(1 0 0) orthorhombic Cu2GaNi3 surface (Cmmm, No. 65), 5.5 Å film
functional: HSE06
remark: doubtful
density of states within about 0.2 eV of the Fermi level: 0.373 states/eV per atom

cubic CsK2Sb, As_Sb, 1 in 8
functional: PBEsol
substitution energy: 0.5 eV

(11-20) rhombohedral ordered In0.2Ga0.8P surface (R3m, No. 160), 7.8 Å film
functional: HSE06
electron affinity: 3.8 eV

rhombohedral CoRu5 (R32, No. 155), V_Ru^0 (next to 2 Co and 10 Ru), 24-atom cell, Ru-rich
functional: r²SCAN
remark: doubtful: it includes the strain energy of another functional's geometry
formation energy: 1.8 eV

monoclinic Fe8NiPdPt2 (C2/m, No. 12)
functional: PBEsol
magnetic moment: 1.9 μB per atom

rhombohedral Ba2PPd6Si (R-3m, No. 166), P_i^0, 30-atom cell, from the pure elements
functional: r²SCAN-L
remark: doubtful: it includes the strain energy of another functional's geometry
formation energy: 0.6 eV

Nb5Te (Cmmm)
functional: r²SCAN
lattice constant a: 4.587 Å
lattice constant b: 13.77 Å
lattice constant c: 3.514 Å

(10-10) hexagonal Au2CuMg3Y3 surface (P-62m, No. 189), 19.6 Å film
functional: PBEsol
work function: 3.3 eV

BGe5N8 (Cc), middle pair
functional: HISS
remark: doubtful: the moment doesn't fit the electron count, so bands are partly filled on this k-mesh
calculated widest gap near the Fermi level: 3.682 eV
calculated gap between filled and empty levels: 0.000 eV
net spin moment of the cell: 1 μB
largest spin moment on one atom: 0.393 μB

tetragonal AgAl3Ni2 (P4/mmm, No. 123)
functional: rev-vdW-DF2
remark: doubtful: it includes the strain energy of another functional's geometry
formation energy: -0.5 eV per atom

(1 0 1) tetragonal Cu2MoPt3 surface (P4/mmm, No. 123), 10.7 Å film
functional: PBEsol
work function: 5.1 eV

cubic Ag3AsO4 (P-43n, No. 218), Ta_As, 25% Ta
functional: WC
density of states within about 0.4 eV of the Fermi level: 0.314 states/eV per atom